When an oxygen–silicon divacancy (V_O–V_Si) in ZrSiO4 (zirconium orthosilicate) [#141] (net charge -2 e) is calculated with r2SCAN, the Bader charge of O (mean over 2 atoms 4.6 Å from the defect's centre) is -1.51 e.

We ran r²SCAN on r²SCAN+rVV10 geometries on a surface O atom (bonded to 2 H and 2 Al; donating an H bond to I, donating 2 H bonds to O; level with the adsorbate-free surface's top heavy atom) beside reacted HI (split into I (with no bond to the surface) and H (on O)) on α-Al2O3 (0001) (hydroxylated, bridging OH: 15.3 nm⁻²) (surface concentration Γ = 0.73 nm⁻²) (remark: other products may be lower) and found that its Bader charge of O (ground state) is -1.48 e and its Bader charge of O (with the core hole, counting its charge) is -0.96 e.

When an O atom (bonded to C, and to Al of the surface) of intact adsorbed HCOOH on clean NiAl(110) (surface concentration Γ = 1.08 nm⁻²) is calculated with r²SCAN on r²SCAN+rVV10 geometries, the Bader charge of O (ground state) is -1.35 e, the Bader charge of O (with the core hole, counting its charge) is -0.82 e and the adsorbate's gain of Bader electrons with the core hole (which overstates the charge transfer) is 0.54.

When Zr-site As in monoclinic zirconium oxide (charge -1, atom: O with 1 As at 1.86 Å and 2 Zr at 2.13 to 2.14 Å, 1.9 Å from the defect) is calculated with r2SCAN, the Bader charge of O (ground state) is -1.28 e and the change in the Bader charge of O (from the perfect crystal) is 0.02 e.

We ran r²SCAN on r²SCAN+rVV10 geometries on a surface O atom (bonded to Si, and to Si of the adsorbate; 0.1 Å above the adsorbate-free surface's top heavy atom) beside the adsorbed product of the step O-Si(SiCl3)Cl2* + H → O-Si(SiCl3)Cl* + HCl (earlier: Si2Cl6 binds at O-H and loses Cl as HCl; SiCl3 = trichlorosilyl) on low-cristobalite SiO2 (101) facet terminated by single silanols at 4.9/nm² (surface concentration Γ = 0.61 nm⁻²) (remark: the product may have lower forms) and found that its Bader charge of O (ground state) is -1.62 e and its Bader charge of O (with the core hole, counting its charge) is -0.93 e.

We ran r²SCAN on r²SCAN+rVV10 geometries on an O atom (bonded to C and Si, and to Ti of the surface) of intact adsorbed SiMe3(OEt) on bare TiN(100) (coverage 0.86 per nm²) and found that its Bader charge of O (ground state) is -1.39 e.

When F on O's site next to F on O's site in rutile TiO2 [P42/mnm] (charge +2) is calculated with r2SCAN, the Bader charge of O (mean over 4 atoms 4.5 Å from the defect's centre) is -1.14 e.

We ran r²SCAN on r²SCAN+rVV10 geometries on a surface O atom (bonded to Zn and Ga, and to C of the adsorbate; 0.4 Å below the adsorbate-free surface's top heavy atom) beside intact adsorbed hexafluoroacetylacetone (enol) on a-InGaZnO4 with OH coverage of 6.9 nm⁻² (surface concentration Γ = 0.86 nm⁻²) (remark: one small patch, and a learned potential made the glass; the surface is metastable, as it has a lower form; at best metastable, as a reacted form is lower; a bond of the surface opens) and found that its Bader charge of O (ground state) is -1.21 e and its Bader charge of O (with the core hole, counting its charge) is -0.73 e.

We ran r²SCAN on r²SCAN+rVV10 geometries on an O atom (bonded to C, and to Si of the surface; O-C 1.31 Å, O-surface Si 1.83 Å) of intact adsorbed Mo(CO)6 on bare Si(100), with buckled dimers (p(2×2)) (coverage 0.85 per nm²) (remark: at best metastable, as a reacted form is lower; less sure, as electrons probably drifted into a level that the hole pulls down) and found that its Bader charge of O (with the core hole, counting its charge) is -0.83 e and its adsorbate's gain of Bader electrons with the core hole (which overstates the charge transfer) is 0.36.

When an O atom (in C3NiO3; bonded to C; one of 3 alike) of reacted Ni(CO)4 (split into C3NiO3 (on Ni and Si) and CO (on Ni)) on bare (010) surface of NiSi (space group Pnma, b < a and b < c) (surface concentration Γ = 0.89 nm⁻²) is calculated with r²SCAN on r²SCAN+rVV10 geometries (remark: the thin slab distorts; the surface is metastable, as it has a lower form; other products may be lower), the Bader charge of O (ground state) is -1.14 e, the Bader charge of O (with the core hole, counting its charge) is -0.72 e, the adsorbate's gain of Bader electrons with the core hole (which overstates the charge transfer) is 0.89 and the range of the initial-state O 1s shifts over the like atoms (highest less lowest) is 0.33 eV.

We ran r2SCAN on the Ga–Ta complex (Ga_Sn–Ta_Sn) in rutile stannic oxide (net charge 0 e) and found that its Bader charge of O (mean over 2 atoms 1.3 Å from the defect's centre) is -1.24 e, its Bader charge of O (mean over 2 atoms 2.5 Å from the defect's centre) is -1.27 e, its Bader charge of O (mean over 2 atoms 2.6 Å from the defect's centre) is -1.28 e, its Bader charge of O (mean over 2 atoms 3.3 Å from the defect's centre) is -1.29 e, its Bader charge of O (mean over 2 atoms 3.5 Å from the defect's centre) is -1.29 e and its Bader charge of O (mean over 2 atoms 3.9 Å from the defect's centre) is -1.29 e.

When an O atom (in Cl2MoO; bonded to Mo, and to 2 Co of the surface) of reacted MoOCl4 (split into Cl2MoO (on Co) and 2 × Cl (on Co)) on bare Co(0001) surface (surface concentration Γ = 1.19 nm⁻²) is calculated with r²SCAN on r²SCAN+rVV10 geometries (remark: other products may be lower), the Bader charge of O (ground state) is -0.98 e, the Bader charge of O (with the core hole, counting its charge) is -0.70 e and the adsorbate's gain of Bader electrons with the core hole (which overstates the charge transfer) is 0.85.